Simulation summary

An O atom (bonded to 2 Ga and 2 Zn; 3.05 Å from the defect) at interstitial H (charge -1; as a hydroxyl; nearest metals Ga at 2.2 Å, Ga at 2.4 Å, Zn at 2.4 Å, Zn at 2.6 Å and Zn at 2.7 Å) in non-crystalline Ga-Zn oxide of metal composition Ga:Zn = 1:1 was studied in HSE06 on r²SCAN geometries (remark: such values missed their lab check; a learned potential made the glass; metals trap two of the electrons, and in HSE06 such forms are almost never as stable as charge +1; includes a lasting rearrangement of the glass), where its ¹⁷O quadrupole coupling constant (C_Q) equals -3.55 MHz.

Within LAK + Boltzmann transport with a constant mean free path, SrRh2P2 (I4/mmm) (r2SCAN structure) (remark: the same calculation in r2SCAN missed its lab check; the mean Hall coefficient's sign depends on the scattering that is assumed) is found to have a low-field Hall coefficient R0 for H ∥ a at T = 295 K of -0.835 ×10⁻¹⁰ m³/C, a normal Hall coefficient at 295 K in a weak magnetic field parallel to c (negative for n-type conduction) of -1.70 ×10⁻¹⁰ m³/C and a direction-averaged initial slope dρ_H/dB of the ordinary Hall resistivity at 295 K (negative if electron-like) of -1.12 ×10⁻¹⁰ m³/C.

Within r²SCAN+rVV10, wurtzite AlN with Be on 8.33% of the cation sites and Ge on 8.33% of the cation sites (stress-free, one quasi-random Al40Be4Ge4N48 cell) is found to have a cell volume normalised by the number of cation sites of 20.42 Å^3, a c/a of 1.604 and an average internal parameter u of 0.3814.

the reaction SiCH3* → CH3* + Si* on Ru/Si-terminated CsCl-type RuSi(110) was studied in optB88-vdW//rev-vdW-DF2 (remark: not checked against measurements), where its reaction energy with each species adsorbed separately equals 0.97 eV.

aqueous silicon–silicon bond oxidation in the SiH2(OH)–SiH2F cluster model of Si with peracetic acid as the oxidizer (3 further explicit waters, etchant at 1 mol/L, multistep oxidation) was studied in PBE0-D3(BJ)/SMD//B3LYP-D4 (remark: this method missed its lab check), where its effective activation Gibbs energy at 25 °C (maximum rise above the lowest preceding minimum, reactants included) equals 51.6 kJ mol⁻¹ and its log₁₀(k_TST/s⁻¹) per bond (25 °C, [etchant] = 1 M) equals 3.7.

tricarbonyl(1,3-cyclohexadiene)ruthenium adsorbed on bare θ-TaN(0001), ending in Ta (coverage 1.12 per nm², intact) was studied in r²SCAN+rVV10 (remark: the surface is metastable, as it has a lower form), where its surface preparation energy (distortion to the adsorption geometry) equals 0.44 eV, its adsorbate distortion energy equals 7.87 eV, its adsorbate-surface interaction energy relative to the deformed fragments equals -16.57 eV and its non-local van der Waals contribution to the adsorption energy equals -1.14 eV.

The reaction Si-N + HCl → Si-Cl + H-N of one molecule with one Si-N bond in amorphous SiOCN containing 11 atomic percent hydrogen (modeled as Si40O40N18C10H14) (at one 1.72 Å bond picked as typical, with the attacked Si bonded to 2 O and 2 N, and the leaving N to 3 Si at angles of 122° and 127° to the bond) was studied in rev-vdW-DF2 on r²SCAN+rVV10 geometries (remark: not checked against measurements; the glass is a bond-switching model), where its energy of the pre-reaction complex relative to the gas-phase molecule and the bare glass equals 0.61 eV.

An O atom (bonded to 1 In and 2 Ga; 3.60 Å from the defect) at an O vacancy holding one H (charge -1; as H on metal; the missing O was bonded to 1 In, 1 Ga and 1 Zn; nearest metals In at 2.0 Å, Zn at 2.1 Å, Ga at 2.6 Å, Ga at 3.2 Å and Zn at 3.5 Å) in amorphous 1:2:1 indium-gallium-zinc oxide was studied in LAK on r²SCAN geometries (remark: such values missed their lab check; a learned potential made the glass; metals trap two of the electrons, and in HSE06 such forms are almost never as stable as charge +1; includes a lasting rearrangement of the glass), where its ¹⁷O quadrupole coupling constant (C_Q) equals 5.32 MHz.

cubic LiPdGa2 (Fm-3m) (r2SCAN structure) was studied in LAK + Boltzmann transport with a constant mean free path (remark: the same calculation in r2SCAN missed its lab check), where its Hall carrier density at 295 K from the absolute value of the average Hall coefficient equals 2.52 ×10²² cm⁻³ and its Hall-effect mobility at 295 K per nm of carrier mean free path equals 2.19 cm²/Vs.

Within ωB97X-D3(BJ), gaseous InH2⁻ (singlet, anion of: indium dihydride) is found to have a Hirshfeld charge on In of -0.42 e and a Hirshfeld charge per H atom of -0.29 e.

The nearest metal to an H on metal at an O vacancy holding one H (charge +1) in non-crystalline In-Zn oxide of metal composition In:Zn = 1:1 was studied in r2SCAN meta-GGA (remark: such values missed their lab check, which had only other elements; a learned potential made the glass; some sites include a lasting rearrangement of the glass), where its 6-site mean of the magnitude of C_Q = eQV_zz/h for In-115 where the atom in question is In equals 216 MHz, its ¹¹⁵In C_Q magnitude (min. of 6 In sites) equals 160 MHz, its largest ¹¹⁵In NMR quadrupolar coupling magnitude C_Q among 6 sites where the atom in question is indium equals 259 MHz and its variability (1 SD) in the magnitude of the ¹¹⁵In QCC (C_Q) across 6 In-occupied sites equals 39 MHz.

the gas-phase reaction TeH(NHtBu) → Te + tBuNH2 was studied in ωB97M(2)//PBE0-D3(BJ) (remark: not checked against measurements; the products need a change of spin), where its ΔH‡_298K for a single step equals 141.6 kJ mol⁻¹.

Within B2GP-PLYP-D3(BJ)//ωB97X-D3(BJ), the OH⁻ + W(OH) fragmentation channel in DEA to gaseous W(OH)2 (remark: not checked against measurements; a ground state's spin is unsure) is found to have a thermodynamic energy threshold E_thr at 0 K of 3.78 eV.

Within LC-ωPBE-D3(BJ)/SMD//B3LYP-D4, the aqueous cleavage of the Si-Si bond of Si(SiH3)(CH3)(OH)-SiH3 (a cluster model of silicon with carbon) by HF (3 further explicit waters, etchant at 1 mol/L, associative path) (remark: this method missed its lab check) is found to have an effective activation Gibbs energy at 25 °C (maximum rise above the lowest preceding minimum, reactants included) of 103.1 kJ mol⁻¹ and a log₁₀(k_TST/s⁻¹) per bond (25 °C, [etchant] = 1 M) of -5.3.

Within HSE06-D3(BJ)//r²SCAN+rVV10, the reaction AlI* + F* + SiI4(g) → AlI2* + SiFI3(g) at the added Al atom (originally bonded to 5 F) on α-AlF3(01-12) + 1 AlF3 (1.92 nm² cell) (remark: not checked against measurements; a state may be metastable) is found to have a ΔE_uptake of the ligand of 0.03 eV.

cleavage of the NbF4(C2H4)–F bond in gas-phase NbF5(C2H4) was studied in PBE0-D3(BJ)//ωB97X-D3(BJ) (remark: not checked against measurements), where its bond cleavage energy at 0 K equals 4.94 eV.